Relaxed structures from a DFT study of these cases:
- C on O's site with added H near the interface of amorphous SiO2 on β-Ga2O3(-201)
- C on O's site near the interface of amorphous SiO2 on β-Ga2O3(-201)

They can include metastable forms and reference structures, such as a clean host or a free molecule. Learned potentials proposed many of the starting structures, and made any amorphous part.

A periodic cell (CGa60O155Si33, charge +4), relaxed in r2SCAN:
249
Lattice="10.5862 0 0 0.3246 10.5813 0 0 0 27.0751" pbc="T T T"
Ga 4.115 6.794 0.25
Ga 8.035 0.568 0.327
Ga 10.315 2.877 0.568
Ga 1.776 4.76 0.661
O 9.8 1.111 0.851
O 3.522 5.158 0.904
O 5.82 7.126 0.911
O 8.075 9.376 0.878
O 8.998 6.531 1.054
O 2.1 0.348 1.23
O 1.43 3.064 1.212
Ga 6.398 8.798 1.182
O 3.067 7.98 1.341
O 10.792 8.883 1.251
O 7.006 1.586 1.442
O 4.133 2.365 1.465
O 6.324 4.471 1.457
O 5.176 10.077 1.499
O 9.142 3.821 1.596
O 0.862 5.962 1.693
Ga 0.179 0.068 2.238
Ga 7.495 3.224 2.238
Ga 4.575 4.079 2.157
Ga 9.065 8.42 2.216
Ga 5.342 1.178 2.272
Ga 6.606 6.092 2.342
Ga 3.544 9.588 2.346
Ga 2.506 2.08 2.415
Ga 1.515 7.539 2.371
Ga 9.727 5.45 2.515
O 7.224 7.968 2.946
O 9.54 10.036 3.245
O 0.829 1.48 3.338
O 1.753 9.295 3.293
O 5.825 2.841 3.384
O 10.051 7.273 3.411
O 3.555 0.749 3.483
O 3.067 3.634 3.497
O 7.977 5.277 3.471
O 5.138 5.619 3.476
O 6.325 0.13 3.723
O 8.513 2.315 3.737
O 4.522 8.537 3.669
O 0.151 4.404 3.764
O 2.331 6.539 3.788
Ga 8.043 0.594 4.083
Ga 10.264 2.684 4.1
Ga 1.876 4.812 4.198
Ga 4.059 6.864 4.223
Ga 6.21 9.001 4.156
Ga 5.615 3.1 5.101
Ga 1.604 9.396 5.155
Ga 3.463 0.965 5.304
Ga 7.782 5.214 5.295
Ga 9.964 7.309 5.251
O 0.102 0.002 5.945
O 9.454 5.661 5.926
O 1.042 7.783 5.866
O 3.248 9.872 5.865
O 10.172 2.823 6.016
O 7.216 3.545 6.002
O 8.757 8.488 6.029
O 6.039 9.092 6.023
O 7.867 0.72 6.051
O 5.146 1.534 6.071
O 2.306 2.15 6.113
O 1.707 4.929 6.102
O 6.604 6.402 6.056
O 3.855 7.019 6.099
O 4.594 4.118 6.318
Ga 6.133 0.133 6.913
Ga 8.513 2.439 6.873
Ga 0.759 1.49 7.014
Ga 9.471 10.002 6.975
Ga 10.509 4.584 7.106
Ga 5.056 5.917 7.135
Ga 2.076 6.689 7.076
Ga 7.254 7.88 7.109
Ga 4.213 8.817 7.118
Ga 2.755 3.697 7.191
O 9.578 1.152 7.936
Ga 5.455 3.209 7.854
O 3.273 5.433 8.134
O 5.449 7.604 8.105
O 2.7 8.205 8.132
O 7.611 9.716 8.097
O 4.914 10.387 8.098
O 1.053 3.334 8.178
O 8.945 3.933 8.161
O 0.547 6.09 8.161
O 1.724 0.495 8.346
O 10.422 8.964 8.283
O 6.074 4.823 8.395
O 8.249 6.805 8.366
O 6.928 2.095 8.464
O 3.855 2.67 8.463
Ga 9.949 7.291 8.86
Ga 1.53 9.397 8.881
Ga 3.412 0.951 8.979
Ga 7.779 5.13 8.973
C 7.488 2.153 9.658
Ga 9.326 1.246 9.762
Ga 0.814 3.455 10.046
Ga 3.084 5.532 9.981
Ga 5.222 7.692 9.958
Ga 7.396 9.795 9.978
O 6.949 8.08 10.418
O 9.122 10.23 10.435
O 4.794 5.97 10.491
O 0.241 1.812 10.602
O 6.865 2.72 10.595
O 2.517 3.901 10.618
O 1.995 6.81 10.748
O 9.784 7.33 10.728
O 4.141 8.937 10.69
O 1.282 9.482 10.723
O 3.091 1.167 10.792
O 7.548 5.216 10.899
O 5.976 0.296 10.979
O 10.236 4.606 11.008
Ga 0.491 6.219 11.703
Ga 7.965 7.125 11.653
Ga 10.184 9.204 11.653
Ga 2.649 8.386 11.77
Ga 1.41 0.685 11.876
Ga 5.697 5.18 11.936
Ga 4.592 10.461 11.942
Ga 3.358 2.852 12.02
Ga 8.712 4.332 12.211
Ga 6.399 1.704 12.255
O 8.601 8.704 12.517
O 10.356 0.169 12.701
O 4.676 1.723 12.726
O 6.356 6.654 12.736
O 2.903 10.029 12.704
O 4.184 4.453 12.754
O 1.821 2.304 12.933
O 0.669 7.888 12.854
O 1.428 5.156 12.978
O 8.929 6.038 13.038
O 3.632 7.285 12.994
O 6.961 3.706 13.168
O 9.614 3.024 13.278
O 5.626 9.492 13.293
O 7.532 0.758 13.391
Ga 9.286 1.239 13.647
Ga 7.413 9.508 13.615
Ga 0.777 3.583 13.725
Ga 3.061 5.72 13.679
Ga 5.274 7.76 13.822
Si 8.372 6.66 14.536
Si 0.542 7.918 14.499
O 7.352 7.93 14.648
Si 6.947 3.911 14.878
O 1.635 6.855 15.042
O 0.857 9.421 14.97
O 9.757 7.294 15.107
O 7.759 5.291 15.189
O 0.63 4.236 15.412
O 9.325 0.586 15.512
O 7.635 2.572 15.506
O 5.446 4.009 15.463
O 4.729 7.25 15.452
O 3.08 5.135 15.609
Si 1.439 5.503 15.971
Si 0.55 10.484 16.142
O 1.187 1.181 16.308
Si 8.087 1.327 16.449
O 3.224 2.803 16.401
Si 4.143 4.116 16.42
Si 4.79 8.058 16.826
O 6.907 0.319 16.856
O 3.854 9.405 16.874
O 6.334 8.495 17.135
Si 2.142 2.048 17.343
O 0.911 5.951 17.385
O 0.421 9.627 17.467
O 8.956 1.75 17.706
O 4.44 4.612 17.919
Si 6.744 9.782 18.015
O 4.203 7.166 18.05
O 8.126 4.146 18.18
O 3.059 1.117 18.251
O 1.302 3.014 18.325
Si 3.794 10.156 18.333
O 9.12 6.442 18.717
Si 4.848 5.922 18.848
O 6.451 6.113 18.769
Si 10.738 6.298 18.797
O 5.363 10.152 18.826
Si 8.489 2.747 18.903
Si 0.946 9.263 18.985
O 7.995 9.511 18.998
Si 7.881 5.468 19.106
O 2.532 9.522 19.151
O 0.731 7.702 19.281
O 7.111 2.176 19.528
Si 0.659 3.479 19.766
O 0.548 5.092 19.775
O 9.757 2.839 19.885
O 10.496 10.143 19.871
Si 8.952 9.785 20.297
O 4.298 5.886 20.358
O 7.859 4.965 20.635
Si 6.888 1.571 21.035
O 1.503 3.057 21.049
O 7.975 0.396 21.14
O 5.38 1.02 21.186
O 9.096 8.524 21.301
O 3.259 10.36 21.734
Si 7.278 4.352 22.031
Si 4.382 5.603 21.979
O 7.316 2.735 22.062
Si 4.127 0.837 22.193
O 5.72 4.727 22.201
Si 2.327 3.362 22.413
O 3.019 4.82 22.391
O 3.515 2.292 22.452
O 0.882 8.818 22.529
Si 9.829 8.646 22.754
Si 2.151 9.808 22.842
O 4.526 6.907 22.94
O 8.26 4.925 23.167
O 1.176 0.583 23.415
O 9.263 9.996 23.476
O 4.724 0.334 23.609
O 9.35 7.34 23.583
O 1.352 3.151 23.724
O 3.08 9.189 24.011
Si 8.275 6.23 24.116
O 6.753 6.696 24.252
Si 0.841 1.776 24.415
Si 5.215 7.14 24.42
O 9.844 1.631 24.741
Si 4.411 9.883 24.656
Si 8.958 0.242 24.853
O 5.434 8.687 24.928
O 7.63 0.682 25.642
O 8.719 5.796 25.602
O 4.284 6.48 25.563
O 1.531 1.533 25.901
O 9.918 9.72 25.906
O 3.711 0.062 26.05
O 0.261 7.233 26.305
O 1.811 9.428 26.326
Si 2.227 0.253 26.64
O 0.148 4.624 26.696
Si 9.804 6.043 26.732
Si 0.386 8.797 26.653

A periodic cell (CGa60O155Si33, charge +4), relaxed in r2SCAN:
249
Lattice="10.5862 0 0 0.3246 10.5813 0 0 0 27.0751" pbc="T T T"
Ga 8.017 0.562 0.337
Ga 4.12 6.782 0.326
Ga 10.3 2.859 0.574
Ga 1.794 4.726 0.648
O 9.799 1.083 0.81
O 8.084 9.358 0.849
O 3.538 5.122 0.889
O 5.852 7.127 0.891
O 9.008 6.506 1.006
O 2.069 0.325 1.212
O 1.433 3.02 1.152
Ga 6.409 8.801 1.229
O 10.785 8.864 1.22
O 6.977 1.594 1.401
O 6.329 4.445 1.443
O 3.059 7.964 1.363
O 4.136 2.346 1.461
O 5.164 10.068 1.465
O 9.117 3.814 1.551
O 0.874 5.931 1.671
Ga 0.175 0.06 2.229
Ga 7.477 3.202 2.248
Ga 4.595 4.045 2.201
Ga 9.068 8.425 2.217
Ga 5.341 1.171 2.281
Ga 6.625 6.073 2.307
Ga 3.552 9.573 2.346
Ga 2.497 2.062 2.39
Ga 1.493 7.515 2.375
Ga 9.729 5.421 2.473
O 7.239 7.966 2.94
O 9.549 10.024 3.226
O 0.815 1.479 3.318
O 1.743 9.269 3.276
O 3.517 0.69 3.423
O 5.816 2.837 3.433
O 3.029 3.618 3.433
O 8.008 5.296 3.432
O 5.133 5.633 3.392
O 10.089 7.26 3.377
O 6.361 0.087 3.628
O 8.529 2.278 3.654
O 0.134 4.379 3.746
O 4.541 8.528 3.669
O 2.323 6.525 3.792
Ga 8.048 0.583 4.085
Ga 10.242 2.663 4.123
Ga 1.869 4.786 4.163
Ga 4.07 6.84 4.187
Ga 6.227 9.004 4.18
Ga 1.621 9.334 5.128
Ga 3.482 0.872 5.241
Ga 5.66 3.023 5.223
Ga 9.999 7.244 5.221
Ga 7.839 5.15 5.252
O 5.128 1.372 5.89
O 7.322 3.511 5.913
O 9.498 5.618 5.932
O 1.059 7.739 5.887
O 3.239 9.806 5.871
O 0.458 10.523 5.917
O 7.936 0.663 6.001
O 10.133 2.759 6.033
O 6.667 6.334 6.048
O 8.797 8.422 5.987
O 6.079 9.114 6.035
O 2.345 2.063 6.085
O 4.521 4.176 6.108
O 1.718 4.857 6.064
O 3.914 6.973 6.059
Ga 0.749 1.478 6.913
Ga 9.464 9.973 6.881
Ga 6.159 0.295 7.046
Ga 5.123 5.732 7.046
Ga 2.145 6.586 6.977
Ga 4.324 8.736 7.007
Ga 8.372 2.384 7.056
Ga 2.954 3.607 7.066
Ga 10.569 4.487 7.052
Ga 7.269 7.864 7.055
O 9.631 1.065 7.961
O 3.313 5.356 8.047
O 5.518 7.521 8.04
O 7.675 9.628 8.037
O 1.153 3.255 8.109
O 2.813 8.075 8.109
O 4.897 10.289 8.12
O 6.85 1.787 8.168
O 9.034 3.871 8.186
O 0.614 6.03 8.171
O 10.439 8.956 8.298
O 1.656 0.455 8.374
O 3.951 2.588 8.436
O 6.125 4.709 8.407
O 8.275 6.798 8.369
Ga 1.638 9.248 8.744
Ga 7.853 5.084 8.845
Ga 9.988 7.238 8.808
Ga 3.401 0.897 8.92
Ga 5.674 2.992 8.885
Ga 10.128 0.592 9.631
Ga 3.038 5.584 9.83
Ga 5.261 7.779 9.837
Ga 7.459 9.879 9.846
Ga 0.935 3.411 9.925
O 4.712 6.089 10.367
O 6.957 8.176 10.438
O 1.077 9.73 10.529
O 2.581 3.956 10.593
O 9.067 10.405 10.552
O 0.31 1.867 10.68
O 2.028 6.922 10.676
O 9.804 7.331 10.728
O 4.123 8.946 10.652
O 5.913 0.327 10.773
O 3.1 1.164 10.773
O 5.813 3.221 10.83
O 7.729 5.155 10.825
O 10.459 4.674 10.892
Ga 5.599 5.035 11.548
Ga 0.592 6.284 11.639
Ga 7.92 7.083 11.609
Ga 10.143 9.189 11.64
Ga 2.754 8.31 11.795
Ga 1.43 0.718 11.887
Ga 6.245 1.68 11.943
Ga 3.43 2.808 11.95
Ga 4.564 10.415 11.904
Ga 9.011 4.416 11.976
O 6.323 6.439 12.549
O 8.628 8.616 12.546
O 2.849 9.966 12.644
O 10.381 0.139 12.737
O 4.635 1.569 12.788
O 4.206 4.397 12.752
O 0.737 7.928 12.814
O 1.866 2.311 12.941
O 1.424 5.187 12.973
O 3.663 7.214 13.002
O 9.558 3.062 13.188
O 8.881 5.914 13.15
O 5.624 9.352 13.164
O 7.454 0.739 13.303
C 6.84 3.253 13.289
Ga 9.201 1.239 13.458
Ga 7.386 9.484 13.518
Ga 3.114 5.623 13.617
Ga 0.79 3.577 13.669
Ga 5.38 7.587 13.728
O 6.531 4.132 13.915
O 7.297 7.807 14.543
Si 0.607 7.968 14.461
Si 8.441 6.645 14.603
O 1.651 6.864 15.025
O 0.953 9.461 14.955
O 9.779 7.441 15.063
O 0.678 4.225 15.367
O 4.754 7.254 15.403
O 9.358 0.667 15.481
O 3.122 5.152 15.724
O 7.997 5.44 15.66
O 7.703 2.709 15.833
Si 1.46 5.51 15.932
Si 0.601 10.56 16.069
O 1.238 1.258 16.263
O 5.663 4.26 16.332
Si 7.274 4.189 16.377
Si 8.165 1.288 16.498
O 3.326 2.842 16.576
Si 4.797 8.104 16.739
Si 4.09 4.237 16.751
O 3.886 9.473 16.793
O 6.957 0.301 16.85
O 6.351 8.492 17.096
O 0.815 5.946 17.311
Si 2.147 2.067 17.379
O 0.412 9.756 17.422
O 8.97 1.69 17.824
O 7.857 4.136 18.002
O 4.168 7.287 18.007
Si 6.748 9.77 17.993
O 2.972 1.081 18.315
O 1.254 3.027 18.331
O 4.043 4.748 18.276
Si 3.781 10.136 18.295
O 9.047 6.321 18.649
Si 10.692 6.319 18.723
O 6.31 6.116 18.754
O 5.358 10.153 18.78
Si 8.412 2.721 18.921
Si 0.92 9.313 18.918
Si 4.673 6.101 18.961
O 7.988 9.502 18.993
Si 7.739 5.53 19.113
O 2.524 9.432 19.075
O 0.564 7.769 19.158
O 7.012 2.258 19.53
Si 0.639 3.579 19.747
O 0.606 5.193 19.742
O 9.657 3.111 19.808
O 10.506 10.194 19.842
Si 8.966 9.822 20.274
O 7.754 4.863 20.54
O 4.226 6.238 20.478
O 8.013 0.496 21.047
Si 6.83 1.578 21.041
O 1.372 3.113 21.067
O 5.367 0.946 21.168
O 9.083 8.57 21.278
O 3.233 10.342 21.688
Si 7.181 4.366 22.02
Si 4.306 5.708 22.035
O 7.211 2.752 22.07
O 5.638 4.789 22.113
Si 4.071 0.843 22.151
O 3.49 2.332 22.256
O 2.963 4.857 22.349
Si 2.291 3.385 22.389
O 0.859 8.825 22.516
Si 9.804 8.678 22.751
Si 2.131 9.815 22.826
O 4.484 6.948 23.032
O 8.201 4.994 23.07
O 1.167 0.616 23.336
O 9.227 10.035 23.434
O 9.304 7.365 23.546
O 4.627 0.441 23.606
O 1.385 3.144 23.727
O 3.07 9.221 23.993
Si 8.254 6.247 24.109
O 6.731 6.689 24.289
Si 0.842 1.764 24.402
Si 5.214 7.198 24.487
Si 4.395 9.928 24.648
O 9.842 1.632 24.699
Si 8.96 0.241 24.849
O 5.474 8.768 24.847
O 8.757 5.747 25.54
O 7.638 0.674 25.637
O 4.271 6.581 25.619
O 9.95 9.688 25.829
O 1.537 1.487 25.858
O 3.707 0.056 26.057
O 0.258 7.213 26.259
O 1.821 9.391 26.306
Si 2.215 0.221 26.641
Si 0.388 8.771 26.634
O 0.164 4.602 26.666
Si 9.822 6.012 26.705

A periodic cell (CGa60O155Si33, charge +4), relaxed in r2SCAN:
249
Lattice="10.5862 0 0 0.3246 10.5813 0 0 0 27.0751" pbc="T T T"
Ga 4.129 6.766 0.248
Ga 8.014 0.567 0.313
Ga 10.299 2.869 0.545
Ga 1.796 4.731 0.638
O 9.788 1.101 0.814
O 8.073 9.368 0.849
O 3.538 5.132 0.894
O 5.838 7.127 0.879
O 9.026 6.53 1.024
O 2.08 0.326 1.196
O 1.421 3.035 1.167
Ga 6.395 8.805 1.188
O 10.797 8.871 1.218
O 3.069 7.954 1.333
O 6.987 1.59 1.419
O 4.133 2.361 1.458
O 6.324 4.461 1.454
O 5.155 10.075 1.45
O 9.13 3.824 1.56
O 0.892 5.915 1.701
Ga 0.172 0.053 2.202
Ga 7.477 3.217 2.236
Ga 4.588 4.057 2.203
Ga 9.066 8.415 2.19
Ga 5.329 1.175 2.271
Ga 6.611 6.094 2.312
Ga 3.546 9.571 2.324
Ga 2.495 2.061 2.376
Ga 1.516 7.514 2.357
Ga 9.738 5.428 2.478
O 7.229 7.968 2.929
O 9.539 10.028 3.209
O 0.82 1.462 3.302
O 1.745 9.257 3.281
O 3.506 0.701 3.427
O 5.802 2.848 3.436
O 8.005 5.318 3.439
O 5.14 5.638 3.429
O 10.095 7.265 3.371
O 3.023 3.62 3.45
O 6.32 0.094 3.624
O 8.522 2.31 3.653
O 4.531 8.529 3.66
O 10.718 4.396 3.786
O 2.325 6.546 3.818
Ga 8.015 0.605 4.004
Ga 10.258 2.656 4.068
Ga 1.876 4.806 4.175
Ga 4.073 6.853 4.214
Ga 6.216 9 4.166
Ga 1.629 9.315 5.136
Ga 3.436 0.9 5.245
Ga 5.598 3.06 5.216
Ga 7.791 5.187 5.248
Ga 9.993 7.238 5.197
O 7.885 0.693 5.918
O 5.09 1.41 5.915
O 7.271 3.54 5.907
O 9.463 5.639 5.945
O 1.029 7.727 5.933
O 8.76 8.402 5.93
O 3.24 9.812 5.862
O 0.48 10.532 5.926
O 10.146 2.745 5.991
O 6.05 9.099 6.031
O 2.312 2.085 6.116
O 4.469 4.208 6.128
O 1.694 4.926 6.105
O 6.633 6.346 6.086
O 3.9 7.006 6.097
Ga 9.475 9.944 6.746
Ga 8.413 2.409 6.879
Ga 10.539 4.455 6.934
Ga 6.082 0.225 6.962
Ga 0.738 1.466 7.023
Ga 2.189 6.634 7.009
Ga 2.939 3.61 7.118
Ga 5.102 5.741 7.099
Ga 7.253 7.88 7.081
Ga 4.251 8.769 7.083
O 9.483 1.07 7.902
O 7.707 9.712 7.958
O 1.107 3.265 8.079
O 9.012 3.878 8.144
O 3.293 5.415 8.116
O 5.491 7.56 8.076
O 4.87 10.321 8.125
O 2.697 8.153 8.159
O 6.885 1.773 8.319
O 10.387 8.916 8.29
O 1.668 0.482 8.383
O 6.107 4.664 8.404
O 0.512 5.84 8.447
O 8.243 6.799 8.379
O 3.957 2.589 8.477
Ga 7.823 5.076 8.863
Ga 9.934 7.252 8.891
Ga 1.495 9.37 8.858
Ga 8.115 0.495 8.979
Ga 3.365 0.91 8.978
Ga 5.64 3.005 9.048
Ga 0.793 4.217 9.618
Ga 3.128 5.686 9.945
Ga 5.265 7.855 9.872
O 10.459 2.018 10.395
O 4.802 6.145 10.448
O 2.435 4.072 10.52
O 6.963 8.16 10.492
O 8.95 10.453 10.573
C 9.395 2.29 10.671
O 4.197 9.061 10.724
O 3.003 1.206 10.834
O 7.653 5.188 10.825
O 1.973 6.909 10.758
O 9.75 7.446 10.779
O 1.291 9.568 10.75
O 5.677 3.272 10.922
O 10.283 4.729 11.041
O 5.912 0.585 11.114
Ga 7.354 9.772 11.222
Ga 7.926 7.017 11.616
Ga 10.189 9.275 11.622
Ga 5.627 5.038 11.718
Ga 2.718 8.412 11.73
Ga 0.49 6.326 11.778
Ga 3.303 2.923 11.914
Ga 1.503 0.631 12.072
Ga 4.573 10.572 12.073
Ga 8.723 4.333 12.17
Ga 6.145 2.039 12.389
O 8.47 8.877 12.518
O 10.326 0.286 12.652
O 4.104 4.48 12.739
O 6.357 6.463 12.687
O 1.723 2.37 12.829
O 2.939 9.968 12.826
O 0.594 7.961 12.885
O 4.45 1.719 12.952
O 1.405 5.238 13.027
O 8.941 6.061 13.038
O 3.633 7.3 12.968
O 6.994 3.633 13.247
O 5.755 9.411 13.178
O 9.602 3.075 13.299
O 7.436 0.795 13.471
Ga 9.197 1.293 13.645
Ga 0.764 3.645 13.721
Ga 3.081 5.733 13.675
Ga 5.328 7.661 13.705
Ga 7.42 9.573 13.955
Si 0.544 7.957 14.528
Si 8.408 6.624 14.552
O 7.349 7.862 14.642
Si 6.964 3.904 14.928
O 0.848 9.476 14.948
O 1.64 6.912 15.078
O 9.752 7.329 15.128
O 7.808 5.267 15.213
O 0.638 4.273 15.419
O 4.759 7.261 15.37
O 9.321 0.599 15.51
O 5.456 4.029 15.484
O 7.641 2.583 15.587
O 3.089 5.172 15.624
Si 1.454 5.537 15.98
Si 0.549 10.51 16.146
O 1.181 1.204 16.308
O 3.212 2.823 16.384
Si 4.139 4.129 16.424
Si 8.094 1.312 16.475
O 6.924 0.25 16.784
Si 4.798 8.037 16.762
O 3.871 9.392 16.827
O 6.346 8.465 17.088
Si 2.152 2.058 17.341
O 0.923 5.959 17.399
O 0.425 9.618 17.446
O 8.945 1.691 17.752
O 4.433 4.593 17.931
O 4.216 7.141 17.984
Si 6.753 9.74 17.987
O 3.086 1.105 18.208
O 8.153 4.132 18.162
O 1.31 3.006 18.334
Si 3.805 10.139 18.29
O 6.458 6.096 18.742
O 9.122 6.437 18.707
Si 4.852 5.92 18.832
Si 10.739 6.296 18.806
O 5.375 10.123 18.785
Si 8.489 2.741 18.915
Si 0.95 9.26 18.971
O 8.009 9.493 18.962
Si 7.887 5.453 19.09
O 2.541 9.512 19.106
O 0.728 7.705 19.285
O 7.092 2.197 19.518
Si 0.66 3.474 19.774
O 0.545 5.087 19.78
O 10.5 10.149 19.846
O 9.759 2.832 19.89
O 4.298 5.919 20.338
Si 8.957 9.782 20.273
O 7.861 4.941 20.613
Si 6.87 1.568 21.018
O 1.508 3.044 21.046
O 7.965 0.397 21.094
O 5.365 1.01 21.149
O 9.097 8.523 21.273
O 3.248 10.36 21.7
Si 7.272 4.341 22.016
Si 4.379 5.609 21.96
O 7.302 2.723 22.052
Si 4.119 0.828 22.17
O 5.715 4.725 22.161
O 3.523 2.288 22.44
Si 2.333 3.356 22.41
O 3.02 4.817 22.361
O 0.876 8.816 22.501
Si 9.824 8.644 22.734
Si 2.144 9.807 22.816
O 4.525 6.903 22.927
O 8.257 4.917 23.144
O 1.171 0.587 23.374
O 9.251 9.995 23.444
O 4.729 0.316 23.573
O 9.344 7.333 23.551
O 1.355 3.147 23.714
O 3.079 9.187 23.977
Si 8.274 6.223 24.097
O 6.75 6.683 24.228
Si 0.835 1.767 24.394
Si 5.214 7.131 24.411
Si 4.411 9.875 24.63
O 9.837 1.622 24.708
Si 8.957 0.228 24.834
O 5.434 8.68 24.901
O 7.629 0.665 25.621
O 8.727 5.788 25.576
O 4.287 6.471 25.552
O 1.526 1.511 25.869
O 9.933 9.698 25.859
O 3.708 0.063 26.014
O 0.279 7.217 26.275
O 1.823 9.404 26.29
Si 2.223 0.234 26.612
Si 0.395 8.781 26.624
O 0.159 4.617 26.671
Si 9.819 6.032 26.704
